Computed values

r²SCAN predicts that a regular Ge-Ge bond with 2 added F in the interfacial region of nitrided GeO2 on Ge(001) (1.1 Å into the Ge from interface 2) (remark: one site in one model; includes a wider rearrangement of the stack; not checked against measurements) has a total energy gain from adding 2 free F atoms, charge state +2 throughout of 8.06 eV.
HSE06 predicts that a complex of one oxygen vacancy and 2 fluorine atoms near the interface of orthorhombic-phase Hf0.5Zr0.5O2(100) on amorphous Al2O3 (0.0 Å into the amorphous Al2O3 from interface 1) (remark: one site in one model; a lower structure may be missing; not checked against measurements) has a binding energy (positive if bound) relative to 2 free F atoms (Fermi level at mid-gap of orthorhombic Hf0.5Zr0.5O2) of 8.39 eV.
HSE06 gives a complex of one oxygen vacancy and 2 fluorine atoms near the interface of orthorhombic-phase HfO2(100) on amorphous SiO2 (0.7 Å into the orthorhombic HfO2 from interface 1) (remark: one site in one model; includes a wider rearrangement of the stack; not checked against measurements) a total energy gain from adding 2 free F atoms, charge state +1 throughout of 8.71 eV and a total energy gain from adding 2 free F atoms, charge state 0 throughout of 11.86 eV.
r²SCAN gives an O-vacancy–2F complex near the interface of an Al2O3 overlayer on Al0.25Ga0.75N(0001) (0.8 Å into the amorphous Al2O3 from interface 1, the Ga face, (0001), of Al0.25Ga0.75N against Al2O3) (remark: one site in one model; not checked against measurements) a total energy gain from adding 2 free F atoms, charge state 0 throughout of 10.56 eV and a binding energy w.r.t. 2 gas-phase F atoms (positive when bound), Fermi level at the conduction band edge of Al0.25Ga0.75N of 10.56 eV.
r²SCAN predicts that an O vacancy with added 2 F near the interface of SiO2 on Si0.5Ge0.5(001) strained to Si (0.3 Å into the Si0.5Ge0.5 from interface 1) (remark: one site in one model; not checked against measurements) has a total energy gain from adding 2 free F atoms, charge state 0 throughout of 10.00 eV, a binding energy vs. 2 free F atoms (bound if > 0), Fermi energy at the valence-band maximum of Si0.5Ge0.5 of 10.00 eV, a binding energy of 2 F atoms with respect to free atoms, positive for bound, Fermi level at the middle of the Si0.5Ge0.5 band gap of 10.00 eV and a binding energy w.r.t. 2 gas-phase F atoms (positive when bound), Fermi level at the conduction band edge of Si0.5Ge0.5 of 10.00 eV.
r2SCAN+rVV10 predicts that an O vacancy with added 2 F near the interface of amorphous SiO2 on monolayer MoS2 (1.8 Å into the amorphous SiO2 from interface 1) (remark: one site in one model; not checked against measurements) has a total energy gain from adding 2 free F atoms, charge state 0 throughout of 12.18 eV, a binding energy (positive if bound) relative to 2 free F atoms (Fermi level at mid-gap of monolayer MoS2) of 12.18 eV and a binding energy (positive if bound) relative to 2 free F atoms (Fermi level at the CBM of monolayer MoS2) of 12.18 eV.